AsLaMnO6 (space group P312) | r2SCAN | calculated band-gap energy 2.9 eV
Cu2NaS4Sb (space group I-42m) | r2SCAN | calculated band-gap energy 0.6 eV
As2CdMg2 (space group P3m1) | r2SCAN | calculated band-gap energy 0.9 eV
orthorhombic Cu2GeSe3 (space group Imm2) | HSE06 | calculated band-gap energy 0.1 eV; vs lab value: band gap = 0.78 eV (direct)
Co2Fe3VO8 (space group C2/m) | r2SCAN+U | calculated band-gap energy 1.2 eV
Al2MgP2 (space group R-3m) | HSE06 | calculated band-gap energy 0.6 eV
Se (space group R-3) | HSE06 | calculated band-gap energy 2.0 eV; vs lab value: band gap = 1.9 eV (rhombohedral (Se6 rings))
La2RhSn4 (space group Amm2) | r2SCAN | calculated band-gap energy 0.0 eV
LaNaNiO6Ru (space group Pc) | r2SCAN+U | calculated band-gap energy 0.0 eV
Cl2N2S3 (space group P21) | HSE06 | calculated band-gap energy 2.4 eV
KMn4AsSe3 (space group I-4m2) | r2SCAN | calculated band-gap energy 1.4 eV
Ba2GdNbO6 (space group I4/m) | HSE06 | calculated band-gap energy 4.5 eV
Se6Ta2Tc (space group Cm) | r2SCAN+rVV10 | calculated band-gap energy 0.0 eV
AgPSr (space group P63/mmc) | HSE06 | calculated band-gap energy 0.9 eV
NaFeF3 (space group R-3) | HSE06 | calculated band-gap energy 3.4 eV
F6LaTl (space group C2/m) | r2SCAN | calculated band-gap energy 3.3 eV
CuTe3Tl4 (space group I4/mcm) | r2SCAN+rVV10 | calculated band-gap energy 0.0 eV
AuGaLi4 (space group I4/mcm), spin polarisation off | r2SCAN+rVV10 | calculated band-gap energy 0.0 eV
AlNiP (space group Pnma) | PBE | calculated band-gap energy 0.0 eV
V3Pt (space group Pm-3m), no spin | r2SCAN | calculated band-gap energy 0.0 eV; vs lab value: V3Pt (A15, Pm-3n): band gap = 0 eV (a metal, no gap)
FeN2Ti (space group R-3m) | r2SCAN+rVV10 | calculated band-gap energy 0.0 eV
Ag5Se3Tl (space group P4/nbm) | r2SCAN+rVV10 | calculated band-gap energy 0.0 eV
Li2SrCa2O4 (space group R-3m) | an optimally tuned hybrid with spin-orbit coupling | calculated band-gap energy 6.4 eV
BBaBiO4 (space group C2/m) | HSE06 | calculated band-gap energy 4.7 eV